BEEF-vdW gives IrMnO4 (space group P2_1, #4) (remark: doubtful: it includes the strain energy of another functional's geometry) a ΔH_f of -1.07 eV per atom. DD-r2SCANH gives CuF4La (space group P4/mmm, #123) a theoretical bandgap of 4.95 eV. DFT-PBEsol predicts that AsNpS (space group P4/nmm, #129) has a cell volume per atom of 19.0 Å³ per atom. r2SCAN+rVV10 predicts that Fe2InY2 (space group Cmmm, #65) (ε_biax = +1.6% in the (010) plane) has a DOS within ~0.2 eV of E_F of 0.785 states/eV per atom, a strain-induced change in total energy of 4.714 meV/atom and a mean in-plane stress σ_∥ (positive = tensile) of 2.294 GPa. DFT-HSE06 gives AgAlSTe (space group I2_12_12_1, #24) (remark: doubtful: it includes the strain energy of another functional's geometry) a ΔH_f of -0.65 eV per atom. DFT-PBEsol predicts that BiLiMgPt (space group F-43m, #216) has an elastic constant C44 of 38.57 GPa, a ν_VRH of 0.370, an isotropic aggregate V_P of 3.379 km/s, a transverse sound velocity v_t of the polycrystalline aggregate of 1.535 km/s and a Debye temperature derived from elastic moduli of 196.0 K. DFT-r2SCAN gives Pb4SSe4Sr (space group Immm, #71) (ε_biax = -1% in the (100) plane) an average electron effective mass of 0.31 m_0. DFT-PBEsol predicts that Ba3O7Zr2 (space group I4/mmm, #139) has an average electron effective mass of 0.51 m_0. DD-PBE0 gives Cl6PbSr (space group R-3, #148) a theoretical bandgap of 3.68 eV. DFT-PBEsol gives AuPdV (space group Pmmm, #47) a DOS within ~0.2 eV of E_F of 0.759 states/eV per atom. MN15-L predicts that AlBNP (space group C2/m, #12) (at 15 GPa) has an average electron effective mass of 0.45 m_0. DFT-r2SCAN gives manganese telluride (MnTe) (space group P6_3/mmc, #194) (ε_biax = -2% in the (0001) plane) a magnetization M of 0.00 Bohr magnetons per atom. rMS-RPBEl gives AsC2Hf4Mg (space group P-6m2, #187) (remark: doubtful: it includes the strain energy of another functional's geometry) a ΔH_f of -0.75 eV per atom. HISS gives AlCd4Hf5 (space group P4/mmm, #123) (+1.5% equibiaxial strain in (001), other strain components zero) a theoretical bandgap of 0.00 eV. DFT-r2SCAN predicts that IrMg3O6 (space group R-3, #148) (ε_biax = -1% in the (0001) plane) has a cell volume per atom of 10.7 Å³ per atom. rev-vdW-DF2 gives Mo2STe3 (space group P3m1, #156) (ordered P3m1 structure with 22% unlike-atom pairs) a cell volume per atom of 23.4 Å³ per atom. DFT-HSE06 gives Al3N4Sc (space group Amm2, #38) (C2 ordering) an energy at which optical absorption first reaches 10 per micrometre of 5.347 eV, an optical reflectivity at a wavelength of 589 nm of 13.40 %, an index of refraction at 589 nm of 2.155, an optical constant k at λ = 589 nm of 0.000, an index of refraction at 193 nm of 2.844 and an optical constant k at λ = 193 nm of 1.052. PBEsol+DMFT predicts that Co2Mn2Y (space group I4/mmm, #139) (+1% equibiaxial strain in (110), other strain components zero) has a highest long-lived on-site d-electron moment in the paramagnetic (PM) phase of 3.323 μB and a max. instantaneous d moment of 3.536 μB. PET-MAD-S 1.6 (machine-learned potential) gives Au2InBi (space group P4/mmm) (-2.25% uniaxial strain along [100], other dimensions held) a strain-induced change in total energy of 3.754 meV/atom and a σ (uniaxial, tension positive) of -2.151 GPa. DFT-r2SCAN gives IrNi5 (space group P-62m, #189) (at 4 GPa) a DOS within ~0.2 eV of E_F of 1.192 states/eV per atom, a spin polarisation in the vicinity of the Fermi level of -72.75 % and a maximum local spin moment of 0.848 μB. r2SCAN+SOC predicts that Li3YAs2 (space group P-3m1) (on the lattice of Li3AcAs2) has a theoretical smallest valence-to-conduction band gap at the same k-point of 1.593 eV. DFT-r2SCAN predicts that Al3Cu2 (space group P-3m1, #164) has a cell volume per atom of 14.5 Å³ per atom. TM gives Se8SnTi2V (space group P3m1, #156) a DOS within ~0.4 eV of E_F of 0.419 states/eV per atom, a spin polarisation in the vicinity of the Fermi level of 38.69 % and a maximum local spin moment of 1.302 μB. DFT-r2SCAN gives Bi2CsFe2 (space group I4/mmm, #139) a lowest zone-center optical phonon frequency (negative if imaginary) of 49.85 cm⁻¹.